When the I2 stacking fault on (0001) in CdS (space group P63mc) (under 3% compressive strain along the plane's normal, counting the work against that constant stress, repeated every 53 Å) is calculated with r²SCAN (remark: not checked against measurements), the theoretical bandgap narrowing is 0.035 eV, the valence band maximum relative to that of the perfect crystal is 0.012 eV and the conduction-band-edge shift with respect to the defect-free crystal, ΔE$_{CBM}$ is -0.023 eV.
When the (111) coherent twin boundary in GaP (space group F$\bar{4}$3m) (periodic rotation twins 36 Å apart, stretched 3% perpendicular to the twin plane, work against the corresponding constant stress counted) is calculated with r²SCAN (remark: not checked against measurements), the theoretical bandgap narrowing is 0.015 eV, the valence band maximum relative to that of the perfect crystal is 0.010 eV and the conduction-band-edge shift with respect to the defect-free crystal, ΔE$_{CBM}$ is -0.005 eV.